Calculated properties

formula & space group & case & functional & surface energy [J/m2] \\
\hline
monoclinic Y2Cu2O5 (yttrium copper oxide) & C2/m & (010) facet, slab thickness = 7.8 Å & PET-OMat-S (machine-learned potential) & 1.00 \\